cubic Cd3HgS4 [P-43m, #215], zinc replacing mercury (Zn(Hg)), 1 in 4; HSE06; calculated widest gap near the Fermi level: 1.792 eV; calculated gap between filled and empty levels: 1.792 eV